DFT results

slab model of the tetragonal HfO2 (101) surface (P42/nmc, free-standing, 8 cation layers), indexed on a 3.6 × 3.6 × 5.2 Å cell, with 4 × (O replaced by 2 F) on each face per 45 Å² cell | one-shot HSE06 on r2SCAN+rVV10 orbitals and geometries (remark: not checked against measurements) | bulk energy difference ΔE, parent phase minus monoclinic (P21/c) phase: 155.5 meV per cation
vacuum-separated Hf0.5Zr0.5O2 (201) slab containing 3 cation planes and constructed from the antipolar orthorhombic structure (space group Pbca), indexed on a 10.0 × 5.2 × 5.1 Å cell, Hf and Zr in alternate planes, bare | r2SCAN on r2SCAN+rVV10 geometries (remark: not checked against measurements) | bulk energy difference ΔE, parent phase minus monoclinic (P21/c) phase: 40.9 meV per cation